Computed values

With r2SCAN meta-GGA, we obtain for ScCuZnAl (F-43m) an E_f of -0.42 eV/atom.
With LAK, we obtain for MgAg3B (P63/mmc) (remark: doubtful: it includes the strain energy of another functional's geometry) an E_f of 0.44 eV/atom.
With AM05, we obtain for Zn2SnSiAs4 (I-42m) (-1.6% biaxial strain in the (001) plane) (remark: doubtful: the gap is so narrow that the bands may be crossed or inverted) a computed bandgap of 0.06 eV.
With r2SCAN meta-GGA, we obtain for RuRhGa2 (Fm-3m) a mean atomic volume of 13.4 Å³ per atom.
With GGA-PBEsol, we obtain for Zr3CoNi2Zn3 (P-62m) a magnetic moment per atom of 0.03 μB/atom.
Calculations on Cs2Bi2O5 (P1) (-0.75% [100] uniaxial strain) with HSE06 hybrid DFT yield a computed E_g (direct) of 2.431 eV.
With DD-r2SCANH+SOC, we obtain for GaAl3BAs5 (R3m) ((0001) plane strained biaxially by -0.75%) a computed E_g (direct) of 0.942 eV.
Calculations on LaSeO3H (P21/m) (at the lattice parameters of LaSeO3F) with HSE06 hybrid DFT yield a computed bandgap of 4.23 eV.
Calculations on ordered In0.6Al0.4As (Imm2) with r2SCAN meta-GGA yield a computed bandgap of 0.94 eV.
Calculations on Ga2Al5As5P2 (R3m) with PET-OMat-S (machine-learned potential) yield a mean atomic volume of 22.8 Å³ per atom.
With GGA-PBEsol, we obtain for RbCaAs (P4/nmm) a mean atomic volume of 34.0 Å³ per atom.
Calculations on Zr2Au3 (P4/nmm) with MS-PBEl (remark: doubtful: it includes the strain energy of another functional's geometry) yield an E_f of -0.70 eV/atom.
Calculations on InAl3P3Sb (P3m1) (on the lattice of InGa3P3Sb) with HSE06 hybrid DFT yield a computed bandgap of 1.06 eV.
Calculations on Cu2PbTe3 (Imm2) with HSE06 hybrid DFT yield an E_f of -0.18 eV/atom.
With GGA-PBEsol, we obtain for half-Heusler NbIrSn (remark: doubtful) a static k value of 31.6.
With r2SCAN meta-GGA, we obtain for Na2CuAsTe4 (I-42m) an E_f of -0.30 eV/atom.
With GGA-PBEsol, we obtain for RbAsCl3F (P1) (-1.5% biaxial strain in the (001) plane) a calculated density of 2.671 g/cc and a mean nearest-neighbor separation of 2.320 Å.
Calculations on Y3HfO (Pm-3m) with GGA-PBEsol yield a frequency of the lowest Γ-point optical mode (negative values denote imaginary frequencies) of 105.0 cm-1, an electron-phonon interaction constant lambda of 0.538 and an electronic MFP λ_e (T = 300 K) of 2.881 nm.
Calculations on ordered InP0.6As0.4 (Imm2) with MVS yield a hole effective mass m_h* harmonically averaged over directions of 0.254 mₑ.
Calculations on CoAlSi (P21/m) with HSE03 yield a frequency of the lowest Γ-point optical mode (negative values denote imaginary frequencies) of 186.6 cm-1.
With HSE12, we obtain for Au5Ge (P-1) a mean atomic volume of 17.7 Å³ per atom.
With SevenNet-0 (machine-learned potential), we obtain for RuAg3 (P-6m2) a frequency of the lowest Γ-point optical mode (negative values denote imaginary frequencies) of 28.64 cm-1.
Calculations on ScCoPdIn (F-43m) with GGA-PBEsol yield a bulk modulus B of 134 GPa.
With PET-OMat-S (machine-learned potential), we obtain for LaScO2Te (I4mm) (remark: doubtful: the cell is unstable against strain in DFT) a stiffness matrix element C11 of 165.6 GPa, a stiffness matrix element C12 of 34.13 GPa, a stiffness matrix element C13 of 36.25 GPa, a stiffness matrix element C33 of 163.5 GPa and a stiffness matrix element C44 of -1.74 GPa.